Compound & System & Functional & Remark & Mean magnitude of the ²H quadrupolar coupling constant C_Q over 48 sites [MHz] & Lowest absolute value of C_Q(²H) across 48 sites [MHz] & Largest ²H NMR quadrupolar coupling magnitude C_Q in a set of 48 sites [MHz] & Variability (1 SD) in the magnitude of the ²H QCC (C_Q) across 48 sites [MHz] & Size of the quadrupole coupling C_Q of ²H (mean over the 4 sites where it's bonded to 1 Ga) [MHz] & Size of the quadrupole coupling C_Q of ²H (mean over the 8 sites where it's bonded to 1 Ga and 1 Zn) [MHz] \\
\hline
amorphous form of InGaZnO₄ & H on metal at an O vacancy holding one H (charge +1) & LAK on r²SCAN geometries & such values missed their lab check, which had only other elements; a learned potential made the glass; some sites aren't minima in HSE06; some sites include a lasting rearrangement of the glass & 0.058 & 0.027 & 0.080 & 0.014 & 0.075 & 0.065 \\